Simulation summary

| Compound | Symmetry | Theory | Density of states within about 0.4 eV of the Fermi level [states/eV per atom] |
|---|---|---|---|
| Ni3SSe2 | P3m1 | r²SCAN | 0.784 |